According to r²SCAN, Ca$_{4}$AsSeSCl [I$\bar{4}$m2] (-1% strain applied along the [100] axis) has a lowest optical phonon at the zone centre (negative if imaginary) of 93.82 cm⁻¹, a mean electronic relative permittivity of 5.268 and a long-wavelength refractive index (mean over directions) of 2.295. According to r²SCAN, Mg2ZnCdSn2O8 [Imm2] has a lowest optical phonon at the zone centre (negative if imaginary) of 117.5 cm⁻¹. At the GGA-PBEsol level, Al$_{2}$NiPtTi$_{2}$ [P$\bar{6}$m2] shows a lowest optical phonon at the zone centre (negative if imaginary) of 59.52 cm⁻¹. At the PET-OMat-S (machine-learned potential) level, Sr2YScNi4Zn2 [C222] shows a lowest optical phonon at the zone centre (negative if imaginary) of 60.26 cm⁻¹.